Computed values

- LaY3Pd4 (Pm): r2SCAN single-crystal elastic constant C44 29.3 GPa, single-crystal elastic constant C55 24.5 GPa, single-crystal elastic constant C66 34.6 GPa, single-crystal elastic constant C15 -2.4 GPa, single-crystal elastic constant C25 1.1 GPa, single-crystal elastic constant C35 -1.4 GPa
- C20H13ClN2O3S (P-1): r²SCAN+rVV10 nitrogen 2p occupation number per atom 2.6, band center ε_2p − E_VBM of occupied N states -6.34 eV, sulfur 3p occupation number per atom 3.9, band center ε_3p − E_VBM of occupied S states -2.51 eV, chlorine 3p occupation number per atom 5.1, band center ε_3p − E_VBM of occupied Cl states -3.08 eV
- Cs3Cr2H9 (P63/mmc): r2SCAN cesium 5p occupation number per atom 6.0, band center ε_5p − E_VBM of occupied Cs states -7.36 eV, chromium 3d occupation number per atom 4.8, band center ε_3d − E_VBM of occupied Cr states -0.70 eV, hydrogen 1s occupation number per atom 1.4, band center ε_1s − E_VBM of occupied H states -1.54 eV
- SrAu2 (Imma): r2SCAN (remark: metallic, and in good metals electrons carry most of the heat) electronic thermal conductivity LσT at 300 K (Wiedemann–Franz) 47 W/m·K, Pugh's ratio B/G 2.85, longitudinal speed of sound 2.82 km s⁻¹, shear wave velocity 1.38 km s⁻¹, Debye sound velocity vD 1.55 km s⁻¹, Debye temperature θD 158 K, minimum lattice thermal conductivity 0.37 W/m·K